Crystal  Space group  System  Method  Remark  Result
In₂NP  No. 160  -  HSE06  -  volume 20.2 Å³/atom
Mn₂CdHgS₃Se  No. 6  -  HSE06  not the ground state  magnetic moment 1.25 μB/atom
scandium indium nitride (ScIn₂N₃)  No. 156  -  GGA-PBEsol  -  lowest optical phonon at the zone centre (negative if imaginary) 71.18 cm⁻¹
InAlGa₂TeSe₃  No. 8  -  HSE06+D3(BJ)  -  volume 26.2 Å³/atom
intermetallic AgLaYAl  No. 216  -  HSE06  -  density of states within about 0.2 eV of the Fermi level 0.660 states/eV per atom; mean Fermi velocity 2.888 10⁵ m/s; shear modulus (Hill average) 28.14 GPa; Young's modulus (Hill average) 72.68 GPa; elastic constant C11 84.45 GPa; elastic constant C12 44.94 GPa
intermetallic Ti₆Cd₂Cu  No. 69  +0.75% axial strain in the [010] direction  GGA-PBEsol  -  volume 16.7 Å³/atom
lithium radium antimonide (Li₄RaSb₂)  No. 166  under biaxial strain of -0.5% in the (0001) plane  HSE06  -  volume 25.2 Å³/atom
BiGaSeO₆  No. 149  -  PET-OMat-S (machine-learned potential)  without LO-TO splitting  highest zone-center phonon 647 cm-1
RbNaLiAs  R3m  -  HSE06  -  calculated band gap 0.45 eV
intermetallic TiPtNi₂  No. 63  -  SOGGA11  -  formation energy -0.68 eV/atom
magnesium cadmium mercury sulfide (MgCd₄Hg₃S₈)  No. 156  -  PET-MAD-S 1.6+D3(BJ) (machine-learned potential)  -  lowest optical phonon at the zone centre (negative if imaginary) 15.10 cm⁻¹; mean lattice thermal conductivity at 300 K 1.737 W/(m K); lattice thermal conductivity across the c axis at 300 K 2.226 W/(m K); lattice thermal conductivity along the c axis at 300 K 0.760 W/(m K); mean lattice thermal conductivity at 300 K with a single isotope of each element 1.771 W/(m K)
CsKRb₂Ag₄Te₄  No. 107  -  r²SCAN  doubtful  static dielectric constant 12.0
CsRb₄AgO₂Te  No. 123  -  AM05  doubtful: it includes the strain energy of another functional's geometry  formation energy -0.93 eV/atom
Mg2ZrN2  P-3m1  -3% uniaxial strain along [0001], other dimensions held  PET-OMat-S (machine-learned potential)  -  energy relative to the unstrained cell 6.648 meV/atom; uniaxial stress, positive in tension -5.242 GPa
intermetallic ScRuNiIn  No. 216  -  r²SCAN  -  lowest optical phonon at the zone centre (negative if imaginary) 169.2 cm⁻¹
Re₂SSeTe₂  No. 160  -  rVV10  -  density 8.874 g/cm³; mean distance to the nearest neighbour 2.579 Å; lattice constant a 3.520 Å; lattice constant c 38.64 Å; mean distance from the Re site to its 6 nearest neighbours 2.622 Å